Calculated properties

the (1 1 0) Co2 Fe1 Pd1 surface in P4mm (5.6 Å thick) was studied in DFT (PBE), where its net moment equals 1.71 μB per atom.
Within MACE-MPA-0 (machine-learned potential), As1 Ga1 Ni2 in Pmn21 is found to have a lowest optical phonon at the zone centre (negative if imaginary) of 79.92 cm⁻¹.